{"formula": "BaZrO3(100) (Pm-3m) covered by MgO(100) (Fm-3m)", "xc": "r2SCAN+rVV10", "interfacial work of separation [J/m2]": 2.09, "shortest nearest-neighbour distance across the interface [Å]": 2.18, "interfacial dipole shift [eV]": 0.140}
{"formula": "ZrGeTe4(010) (Cmc21) covered by YPt2(110) (Fd-3m)", "xc": "r2SCAN+rVV10", "remark": "this method failed a lab check: work of separation", "interfacial work of separation [J/m2]": 1.48}